First-principles data

Formula & Symmetry & System & Method & Remark & Formation energy [eV] \\
\hline
TiCoAl$_{4}$ & Amm2 & neutral aluminum on the cobalt site, 36-site supercell, all Δμ = 0 relative to the elemental phases & optB88-vdW & doubtful: it includes the strain energy of another functional's geometry & 0.96 \\
HfRhPtZn & I$\bar{4}$m2 & neutral zinc-site vacancy, 32-site supercell, all Δμ = 0 relative to the elemental phases & MS-B86bl & doubtful: it includes the strain energy of another functional's geometry & 2.02 \\
Y$_{3}$Zn$_{2}$Ga & P4/mmm & neutral yttrium on the zinc site, 24-site supercell, all Δμ = 0 relative to the elemental phases & r2SCAN+D3(BJ) & - & 2.27 \\
Na$_{2}$NiPbO$_{4}$ & P2/m & neutral sodium-site vacancy (site 1 of 2), 32-site supercell, all Δμ = 0 relative to the elemental phases & r2SCAN+rVV10 & doubtful: it includes the strain energy of another functional's geometry & 3.20 \\
CaIrNi & C2/m & neutral nickel on the iridium site, 36-site supercell, all Δμ = 0 relative to the elemental phases & mBEEF & doubtful: it includes the strain energy of another functional's geometry & 0.60 \\
InGaSSe & C2/m & neutral interstitial indium, 24-site supercell, all Δμ = 0 relative to the elemental phases & r2SCAN+D3(BJ) & - & 2.11 \\
AgBa$_2$CuF$_2$Te$_2$ & P$\bar{4}$m2 & neutral Te vacancy defect (Vac$_\text{Te}$), 32-atom cell, from the pure elements & DFT (PBEsol) & - & 1.71 \\
MgCrGaS$_{4}$ & Imma & neutral gallium on the chromium site, 28-site supercell, all Δμ = 0 relative to the elemental phases & MACE-MPA-0 (machine-learned potential) & - & 0.44 \\
YScRhNi & F$\bar{4}$3m & neutral rhodium on the yttrium site, 32-site supercell, all Δμ = 0 relative to the elemental phases & PBEsol+SOC & - & 1.28 \\
Tl$_{2}$SnO$_{3}$ & Pnma & neutral interstitial lithium, 48-site supercell, all Δμ = 0 relative to the elemental phases & DFT (PBEsol) & - & -0.76 \\
Nb$_{2}$MoAl$_{3}$N$_{6}$ & P3m1 & neutral niobium on the aluminum site (site 1 of 3), 48-site supercell, all Δμ = 0 relative to the elemental phases & DFT (r2SCAN) & - & 0.60 \\
Ca3Cu2Zn2P4 & P-3m1 & neutral Ca vacancy (next to 6 Cu and 6 P), 33-atom cell, from the pure elements & vdW-DF3-opt2 & doubtful: it includes the strain energy of another functional's geometry & 3.72 \\
CuP$_{2}$ & P2$_{1}$/c & neutral interstitial phosphorus, supercell of 24 atoms, under copper-rich conditions & DFT (r2SCAN) & doubtful: it includes the strain energy of another functional's geometry & 3.59 \\
Hf$_{5}$Sn$_{4}$ & P6$_{3}$/mcm & neutral tin on the hafnium site (14-fold site), supercell of 36 atoms, under hafnium-rich conditions & hybrid DFT (HSE06) & doubtful: it includes the strain energy of another functional's geometry & 3.02 \\
HfTiBr6 & P-31m & neutral Br vacancy, 24-atom cell, from the pure elements & DFT (r2SCAN) & doubtful: it includes the strain energy of another functional's geometry & 3.11 \\
In$_{4}$Ga$_{3}$AlSb$_{8}$ & Pm & neutral antimony-site vacancy (site 2 of 8), 32-site supercell, all Δμ = 0 relative to the elemental phases & PBEsol+D3(BJ) & doubtful: it includes the strain energy of another functional's geometry & 2.56 \\
Hf$_{2}$WTiO$_{8}$ & C2 & neutral oxygen-site vacancy (next to 2 Hf and 1 Ti), 36-site supercell, all Δμ = 0 relative to the elemental phases & DFT (r2SCAN) & - & 6.49 \\
Sc$_{2}$Hf$_{2}$Zr & R$\bar{3}$m & neutral interstitial hafnium, 35-site supercell, all Δμ = 0 relative to the elemental phases & DFT (PBEsol) & doubtful: a label or description may not fit the structure that was computed & 2.55 \\
Y$_{6}$ZnSe$_{5}$ & C2/m & neutral yttrium-site vacancy (site 1 of 2), 36-site supercell, all Δμ = 0 relative to the elemental phases & MACE-MPA-0 (machine-learned potential) & - & 1.69 \\
In2Al4P5Sb & P3m1 & neutral Cu interstitial, 36-atom cell, from the pure elements & SCAN+rVV10 & doubtful: it includes the strain energy of another functional's geometry & 1.55 \\
Ti$_{3}$Mo$_{3}$Ge$_{2}$Si & P31m & neutral titanium on the germanium site, 27-site supercell, all Δμ = 0 relative to the elemental phases & DFT (r2SCAN) & - & 1.91 \\
Cs$_{2}$Sr$_{2}$AsSb & P4mm & neutral interstitial strontium, 24-site supercell, all Δμ = 0 relative to the elemental phases & SCAN & doubtful: it includes the strain energy of another functional's geometry & 1.70 \\
PbVO3Cl & Pnma & neutral Pb interstitial, 48-atom cell, from the pure elements & DFT (r2SCAN) & - & 1.93 \\
Mn2O3 & Ia-3 & neutral O vacancy, 40-atom cell, O-rich & r2SCAN+rVV10 & - & 3.80 \\